## Sr2Ga2Al (C2/m)
r2SCAN results
⟨V_Bader⟩(Sr): 21.5 Å³
⟨V_Bader⟩(Ga): 34.6 Å³
⟨V_Bader⟩(Al): 21.8 Å³

## BaAu2GeSe3S (P1, No. 1)
r2SCAN+rVV10 results
hole effective mass at 3° from [1−1−1]: 0.29 m_0
hole effective mass at 7° from [01−1]: 0.48 m_0
hole effective mass mh* at 8° from [100]: 1.7 m_0